First-principles data

DFT (PBEsol) run on In3Au2Co2Sb3 (No. 156) finished: C33 = 126.9 GPa, C44 = 32.10 GPa, Poisson's ratio (Voigt–Reuss–Hill average) = 0.373, polycrystalline longitudinal sound velocity = 3.623 km s⁻¹, transverse wave speed cT in a polycrystalline solid = 1.630 km s⁻¹, Debye temperature from elastic constants = 199.8 K